Calculated properties

monoclinic Al$_{8}$P$_{3}$As$_{2}$Sb$_{3}$ (Pm, No. 6); DFT (LDA) (remark: doubtful: it includes the strain energy of another functional's geometry); formation energy: -0.3 eV per atom
NbW3Se8 (Pmm2); LAK (remark: doubtful: it includes the strain energy of another functional's geometry); formation energy: -0.6 eV per atom
monoclinic IrPtPd$_{2}$Si$_{4}$ (Pm, No. 6); DFT-r2SCAN; formation energy: -0.7 eV per atom
orthorhombic ordered Si$_{0.5}$Sn$_{0.5}$ (Pmma, No. 51); rSCAN (remark: doubtful: it includes the strain energy of another functional's geometry); formation energy: 0.2 eV per atom